Q: What does r²SCAN+rVV10 give for the reaction W(CO)5* → W(CO)4* + CO* (further dissociation; following W(CO)6 → W(CO)5* + CO*; the grafted W is bonded to four Pt of the surface) on bare Pt(111) (1.07 nm² cell) (remark: its electronic state is in doubt)?
A: The W-C distance at the transition state (a bond that the reaction breaks) is 2.77 Å and the lower bound on the transition state's imaginary frequency is 133 cm-1.